LaRh2ZnIn2 (Cccm) | DFT (PBEsol) | K0 112 GPa
tetragonal Cd₃Pt₄Al (I4/mmm, no. 139) | r2SCAN meta-GGA | lowest zone-center optical phonon frequency (negative if imaginary) 64.42 1/cm
TiSe2Br2 (C2/m), on the lattice of ZrSe2Br2 | GW (G0W0@PBEsol) | calculated minimum direct energy gap 1.787 eV
triclinic Cs₂Sb₂SSe₃ (P1, no. 1) | HSE06 hybrid DFT | formation energy from the elements -0.79 eV per atom
monoclinic Ba₂N₂Te (C2/m, no. 12) | HISS | isotropic shear modulus μ (Hill approximation) 22.34 GPa | E_VRH 56.87 GPa | isotropic Poisson ratio (VRH) 0.273 | longitudinal wave speed cL in a polycrystal 3.717 km/s | polycrystalline transverse sound velocity 2.078 km/s | Debye temperature (elastic) 227.8 K
CuPt-type Ga₂AsSb | DFT (PBEsol) (remark: without LO-TO splitting) | ω_max(Γ) 249 1/cm
tetragonal TaRhPt₂ (P4/mmm, no. 123) | r²SCAN+rVV10+SOC | electronic DOS in a window of about ±0.2 eV centered on the Fermi energy 0.246 states/eV per atom | average Fermi velocity 3.568 10⁵ m/s
ThSiSe (I4/mmm), +3% shear strain between [110] and [001] | r2SCAN meta-GGA | electronic DOS in a window of about ±0.2 eV centered on the Fermi energy 0.110 states/eV per atom | elastic strain energy 4.044 meV atom⁻¹ | shearing stress 1.823 GPa
triclinic LiAgCdSiSe₃Te (P1, no. 1) | DFT (PBEsol) (remark: doubtful) | mean high-frequency relative permittivity 7.583 | static refractive index n(0) averaged over directions 2.754
tetragonal BeMg₃S₄ (I4̄2m, no. 121) | r2SCAN meta-GGA (remark: without LO-TO splitting) | ω_max(Γ) 489 1/cm
trigonal In₂Ga₂S₃Te (P3m1, no. 156) | HSE06+D3(BJ) | formation energy from the elements -0.62 eV per atom
rhombohedral VTe₂ (R3m, no. 160) | r²SCAN+D3(BJ)-ATM | magnetic moment 0.33 μ_B/atom